Calculated properties

## non-crystalline SiCN hydrogenated to 39 at.% H (cell formula Si36N22C28H54), reaction Si-C + HF → Si-F + H-C of one molecule with one Si-C bond, at one 1.89 Å bond picked as typical, with the attacked Si bonded to 3 N and 1 C, and the leaving C to 2 H and 2 Si at angles of 107°, 110° and 115° to the bond
PBE0-D3(BJ) on r²SCAN+rVV10 geometries results
remark: not checked against measurements; the glass is a bond-switching model
reactant complex energy with respect to the isolated molecule and the empty glass: -0.30 eV

## porous OSG (SiCOH) network of composition Si27C18O45H54 with three Si atoms for every two methyl groups, reaction Si-O + HCl → Si-Cl + H-O of one molecule with one Si-O bond, at one 1.62 Å bond picked as typical, with the attacked Si bonded to 3 O and 1 C, and the leaving O to 2 Si at an angle of 150° to the bond
PBE0-D3(BJ) on r²SCAN+rVV10 geometries results
remark: not checked against measurements; the glass is a bond-switching model
reactant complex energy with respect to the isolated molecule and the empty glass: -0.42 eV

## amorphous fluorinated silicon oxide (SiOF) with 7 at.% fluorine (simulation cell Si36F8O68), reaction Si-F + NH3 → Si-NH2 + HF of one molecule with one Si-F bond, at one 1.58 Å bond picked for a low transition state, with the attacked Si bonded to F at 1.58, O at 1.60, O at 1.61 and O at 1.62 Å, and the leaving F to Si at 1.58 Å, the 1st of 2 such
PBE0-D3(BJ) on r²SCAN+rVV10 geometries results
remark: not checked against measurements; the glass is a bond-switching model
reactant complex energy with respect to the isolated molecule and the empty glass: -0.18 eV

## a-SiC:H (42 at.% H, Si40C44H60), reaction Si-Si + HCl → Si-Cl + H-Si of one molecule with one Si-Si bond, at one 2.39 Å bond picked as typical, with the attacked Si bonded to 2 C and 2 Si, and the leaving Si to 1 H, 2 C and 1 Si at angles of 98°, 116° and 116° to the bond
r²SCAN on r²SCAN+rVV10 geometries results
remark: not checked against measurements; the glass is a bond-switching model
reactant complex energy with respect to the isolated molecule and the empty glass: 0.46 eV

## amorphous Sc2O3, reaction Sc-O + H2O → Sc-OH + H-O of one molecule with one Sc-O bond, at one 2.31 Å bond picked as typical, with the attacked Sc bonded to 7 O, and the leaving O to 4 Sc at angles of 90°, 100° and 132° to the bond
PBE0-D3(BJ) on r²SCAN+rVV10 geometries results
remark: not checked against measurements; a learned potential made the glass; other bonds change too; the search is unsure in glasses with a metal
reactant complex energy with respect to the isolated molecule and the empty glass: 0.72 eV

## P2O5-SiO2 glass with an atomic ratio Si:P of 8:1 (model composition Si32P4O74), reaction P-O + NH3 → P-NH2 + H-O of one molecule with one P-O bond, at one 1.58 Å bond picked for a low transition state, with the attacked P bonded to 4 O, and the leaving O to 2 P at an angle of 132° to the bond
r²SCAN+rVV10 results
remark: not checked against measurements; the glass is a bond-switching model; other bonds change too
reactant complex energy with respect to the isolated molecule and the empty glass: -0.78 eV

## amorphous TiO2, reaction Ti-O + NH3 → Ti-NH2 + H-O of one molecule with one Ti-O bond, at one 2.02 Å bond picked as typical, with the attacked Ti bonded to 6 O, and the leaving O to 3 Ti at angles of 109° and 129° to the bond
r²SCAN+rVV10 results
remark: not checked against measurements; a learned potential made the glass; other bonds change too; the search is unsure in glasses with a metal
reactant complex energy with respect to the isolated molecule and the empty glass: 1.46 eV

## amorphous SiO2 with one OH group to six Si (modelled as Si36O75H6), reaction Si-OH + H2O → Si-OH + H2O of one molecule with one Si-OH bond, at one 1.61 Å bond picked as typical, with the attacked Si bonded to 4 O, and the leaving O to 1 H and 1 Si at an angle of 127° to the bond
r²SCAN+rVV10 results
remark: not checked against measurements; the glass is a bond-switching model
reactant complex energy with respect to the isolated molecule and the empty glass: -0.56 eV

## organosilicate glass (SiCOH) with CH2 as a quarter of its bridges (modelled as Si32C16O48H32), reaction Si-O + H2 → Si-H + H-O of one molecule with one Si-O bond, at one 1.62 Å bond picked as typical, with the attacked Si bonded to 3 O and 1 C, and the leaving O to 2 Si at an angle of 138° to the bond
rev-vdW-DF2 on r²SCAN+rVV10 geometries results
remark: not checked against measurements; the glass is a bond-switching model
reactant complex energy with respect to the isolated molecule and the empty glass: 0.00 eV

## a-Si:H supercell of composition H12Si108 (hydrogen atomic fraction 10%), reaction Si-Si + HF → Si-F + H-Si of one molecule with one Si-Si bond, at one 2.37 Å bond picked as typical, with the attacked Si bonded to 4 Si, and the leaving Si to 4 Si at angles of 90°, 96° and 116° to the bond
r²SCAN on r²SCAN+rVV10 geometries results
remark: not checked against measurements; a learned potential made the glass; some cells of the glass have a lower form
reactant complex energy with respect to the isolated molecule and the empty glass: 1.10 eV

## vitreous Na2Si2O5, reaction Si-O + H2O → Si-OH + H-O of one molecule with one Si-O bond, at one 1.67 Å bond picked for a low product, with the attacked Si bonded to 4 O, and the leaving O to 2 Si and 1 Na at angles of 92° and 150° to the bond
PBE0-D3(BJ) on r²SCAN+rVV10 geometries results
remark: not checked against measurements; a learned potential made the glass; other bonds change too; the search is unsure in glasses with a metal
reactant complex energy with respect to the isolated molecule and the empty glass: -0.10 eV

## vitreous Zn2SiO4, reaction Si-O + H2O → Si-OH + H-O of one molecule with one Si-O bond, at one 1.66 Å bond picked as typical, with the attacked Si bonded to 4 O, and the leaving O to 2 Si and 1 Zn at angles of 120° and 121° to the bond
PBE0-D3(BJ) on r²SCAN+rVV10 geometries results
remark: not checked against measurements; a learned potential made the glass; other bonds change too; the search is unsure in glasses with a metal; includes a lasting rearrangement of the glass
reactant complex energy with respect to the isolated molecule and the empty glass: -0.03 eV

## amorphous silicon oxycarbide with 9% C and no H (modelled as Si42C10O64), reaction Si-O + H2O → Si-OH + H-O of one molecule with one Si-O bond, at one 1.61 Å bond picked as typical, with the attacked Si bonded to 4 O, and the leaving O to 2 Si at an angle of 129° to the bond
rev-vdW-DF2 on r²SCAN+rVV10 geometries results
remark: not checked against measurements; the glass is a bond-switching model
reactant complex energy with respect to the isolated molecule and the empty glass: -0.40 eV

## carbon-doped oxide (SiCOH) with one CH3 for every three Si (amorphous Si30C10O55H30 model), reaction Si-O + H2 → Si-H + H-O of one molecule with one Si-O bond, at one 1.63 Å bond picked for a low product, with the attacked Si bonded to 3 O and 1 C, and the leaving O to 2 Si at an angle of 145° to the bond
rev-vdW-DF2 on r²SCAN+rVV10 geometries results
remark: not checked against measurements; the glass is a bond-switching model
reactant complex energy with respect to the isolated molecule and the empty glass: -0.06 eV

## amorphous CaMgSi2O6, reaction Si-O + H2O → Si-OH + H-O of one molecule with one Si-O bond, at one 1.91 Å bond picked for a low product, with the attacked Si bonded to 5 O, and the leaving O to 2 Si and 1 Mg at angles of 93° and 138° to the bond
PBE0-D3(BJ) on r²SCAN+rVV10 geometries results
remark: not checked against measurements; a learned potential made the glass; other bonds change too; the search is unsure in glasses with a metal
reactant complex energy with respect to the isolated molecule and the empty glass: -0.60 eV

## amorphous SiBCN with 8% H (modelled as Si28B24N54C8H10), reaction B-N + H2O → B-OH + H-N of one molecule with one B-N bond, at one 1.46 Å bond picked for a low transition state, with the attacked B bonded to 2 N and 1 C, and the leaving N to 1 B and 2 Si at angles of 109° and 114° to the bond
rev-vdW-DF2 on r²SCAN+rVV10 geometries results
remark: not checked against measurements; the glass is a bond-switching model; this glass's gap and easiest reactions may be those of defects
reactant complex energy with respect to the isolated molecule and the empty glass: -0.71 eV

## methylated silica glass (SiCOH) with equal numbers of methyl groups and Si atoms (simulation cell Si22C22O33H66), reaction Si-O + HF → Si-F + H-O of one molecule with one Si-O bond, at one 1.62 Å bond picked as typical, with the attacked Si bonded to 3 O and 1 C, and the leaving O to 2 Si at an angle of 150° to the bond
PBE0-D3(BJ) on r²SCAN+rVV10 geometries results
remark: not checked against measurements; the glass is a bond-switching model
reactant complex energy with respect to the isolated molecule and the empty glass: -0.44 eV

## borophosphosilicate glass (Si28B6P4O75, B:P:Si = 3:2:14), reaction B-O + HF → B-F + H-O of one molecule with one B-O bond, at one 1.35 Å bond picked for a low product, with the attacked B bonded to 3 O, and the leaving O to 1 B and 1 Si at an angle of 134° to the bond
PBE0-D3(BJ) on r²SCAN+rVV10 geometries results
remark: not checked against measurements; the glass is a bond-switching model
reactant complex energy with respect to the isolated molecule and the empty glass: -0.35 eV

## vitreous SiO2, reaction Si-O + CH3OH → Si-OCH3 + H-O of one molecule with one Si-O bond, at one 1.63 Å bond picked as typical, with the attacked Si bonded to 4 O, and the leaving O to 2 Si at an angle of 126° to the bond
rev-vdW-DF2 on r²SCAN+rVV10 geometries results
remark: not checked against measurements; a learned potential made the glass
reactant complex energy with respect to the isolated molecule and the empty glass: 0.29 eV

## boron-doped amorphous silica (4 B per 15 Si, Si30B8O72 supercell), reaction Si-O + H2O → Si-OH + H-O of one molecule with one Si-O bond, at one 1.63 Å bond picked as typical, with the attacked Si bonded to 4 O, and the leaving O to 2 Si at an angle of 124° to the bond
rev-vdW-DF2 on r²SCAN+rVV10 geometries results
remark: not checked against measurements; the glass is a bond-switching model
reactant complex energy with respect to the isolated molecule and the empty glass: -0.53 eV

## vitreous Ta2O5, reaction Ta-O + HF → Ta-F + H-O of one molecule with one Ta-O bond, at one 2.01 Å bond picked for a low transition state, with the attacked Ta bonded to 5 O, and the leaving O to 3 Ta at angles of 100° and 141° to the bond
PBE0-D3(BJ) on r²SCAN+rVV10 geometries results
remark: not checked against measurements; a learned potential made the glass; the search is unsure in glasses with a metal
reactant complex energy with respect to the isolated molecule and the empty glass: -0.49 eV

## amorphous HfSiO4, reaction Hf-O + H2 → Hf-H + H-O of one molecule with one Hf-O bond, at one 2.06 Å bond picked as typical, with the attacked Hf bonded to 6 O, and the leaving O to 3 Hf at angles of 111° and 115° to the bond
r²SCAN+rVV10 results
remark: not checked against measurements; a learned potential made the glass; the search is unsure in glasses with a metal
reactant complex energy with respect to the isolated molecule and the empty glass: -0.03 eV

## vitreous Hf2Si2O5N2, reaction Hf-O + H2O → Hf-OH + H-O of one molecule with one Hf-O bond, at one 1.89 Å bond picked as typical, with the attacked Hf bonded to 3 O and 2 N, and the leaving O to 1 Si and 1 Hf at an angle of 157° to the bond
rev-vdW-DF2 on r²SCAN+rVV10 geometries results
remark: not checked against measurements; a learned potential made the glass; the search is unsure in glasses with a metal
reactant complex energy with respect to the isolated molecule and the empty glass: -0.37 eV

## hydrogenated amorphous silicon carbonitride (SiCN:H) with 21% H (modelled as Si46N32C26H28), reaction Si-C + HF → Si-F + H-C of one molecule with one Si-C bond, at one 1.88 Å bond picked as typical, with the attacked Si bonded to 4 C, and the leaving C to 1 H and 3 Si at angles of 92°, 113° and 137° to the bond
r²SCAN on r²SCAN+rVV10 geometries results
remark: not checked against measurements; the glass is a bond-switching model; this glass's gap and easiest reactions may be those of defects
reactant complex energy with respect to the isolated molecule and the empty glass: 0.04 eV

## amorphous Ga2O3, reaction Ga-O + H2O → Ga-OH + H-O of one molecule with one Ga-O bond, at one 1.79 Å bond picked for a low product, with the attacked Ga bonded to 4 O, and the leaving O to 2 Ga at an angle of 103° to the bond
rev-vdW-DF2 on r²SCAN+rVV10 geometries results
remark: not checked against measurements; a learned potential made the glass; other bonds change too; the search is unsure in glasses with a metal
reactant complex energy with respect to the isolated molecule and the empty glass: -0.81 eV

## silicon-rich hydrogenated amorphous silicon nitride (SiN:H) with 13% H (modelled as Si52N56H16), reaction Si-N + H2O → Si-OH + H-N of one molecule with one Si-N bond, at one 1.71 Å bond picked as typical, with the attacked Si bonded to 4 N, and the leaving N to 3 Si at angles of 105° and 117° to the bond
PBE0-D3(BJ) on r²SCAN+rVV10 geometries results
remark: not checked against measurements; the glass is a bond-switching model
reactant complex energy with respect to the isolated molecule and the empty glass: -0.48 eV

## a-C:H with a hydrogen content of 36 at.% (simulation cell C96H54), reaction C=C + HF → C(F)-CH of one molecule with one C=C bond, at one 1.35 Å bond picked for a low transition state, with the attacked C bonded to 3 C, and the double bond's other C to 3 C at angles of 109° and 115° to the bond
r²SCAN+rVV10 results
remark: not checked against measurements; the glass is a bond-switching model
reactant complex energy with respect to the isolated molecule and the empty glass: -0.45 eV

## amorphous SiOₓ with x = 1.75 (modelled as Si40O70), reaction Si-O + HF → Si-F + H-O of one molecule with one Si-O bond, at one 1.63 Å bond picked as typical, with the attacked Si bonded to 3 O and 1 Si, and the leaving O to 2 Si at an angle of 147° to the bond
PBE0-D3(BJ) on r²SCAN+rVV10 geometries results
remark: not checked against measurements; the glass is a bond-switching model
reactant complex energy with respect to the isolated molecule and the empty glass: -0.25 eV

## a-SiOCN containing 11 at.% H (Si40O40N18C10H14 cell), reaction Si-O + H2 → Si-H + H-O of one molecule with one Si-O bond, at one 1.63 Å bond picked as typical, with the attacked Si bonded to 3 O and 1 C, and the leaving O to 2 Si at an angle of 160° to the bond
r²SCAN+rVV10 results
remark: not checked against measurements; the glass is a bond-switching model
reactant complex energy with respect to the isolated molecule and the empty glass: 0.21 eV

## amorphous silicon nitride with 20 at.% incorporated H (SiN:H, simulated as Si44N62H26), reaction Si-H + HBr → Si-Br + H2 of one molecule with one Si-H bond, at one 1.47 Å bond picked as typical, with the attacked Si bonded to 1 H and 3 N, and the leaving H to 1 Si
rev-vdW-DF2 on r²SCAN+rVV10 geometries results
remark: not checked against measurements; the glass is a bond-switching model
reactant complex energy with respect to the isolated molecule and the empty glass: 0.57 eV

## vitreous Al2SiO5, reaction Si-O + NH3 → Si-NH2 + H-O of one molecule with one Si-O bond, at one 1.57 Å bond picked for a low transition state, with the attacked Si bonded to 4 O, and the leaving O to 1 Si and 1 Al at an angle of 147° to the bond
PBE0-D3(BJ) on r²SCAN+rVV10 geometries results
remark: not checked against measurements; a learned potential made the glass; other bonds change too; the search is unsure in glasses with a metal
reactant complex energy with respect to the isolated molecule and the empty glass: -0.81 eV

## vitreous Si3N4, reaction Si-N + NH3 → Si-NH2 + H-N of one molecule with one Si-N bond, at one 1.84 Å bond picked as typical, with the attacked Si bonded to 4 N, and the leaving N to 3 Si at angles of 102° and 118° to the bond
r²SCAN on r²SCAN+rVV10 geometries results
remark: not checked against measurements; a learned potential made the glass; other bonds change too; the molecule is no longer intact at the start
reactant complex energy with respect to the isolated molecule and the empty glass: 2.14 eV